When HgZn2SSe2 (No. 44) is calculated with r2SCAN meta-GGA, the hole eff. mass (directional harmonic avg.) is 0.222 mₑ.
When 3R-MoSe2 (No. 160) is calculated with PET-MAD-S 1.6+D3(BJ) (machine-learned potential), the average volume per atom is 20.5 A^3/atom.